Q: What does r2SCAN give for a vacancy on the Ga site near the interface of SiO2 and GaN (1-100) (6.3 Å from the interface 1 plane, in GaN, coordinated to 4 N) (remark: one site in one model; a metastable level in HSE06; a broken-symmetry spin state; the same calculation in HSE06 missed its lab check)?
A: The transition level above valence band of GaN (+1/0) is 0.05 eV.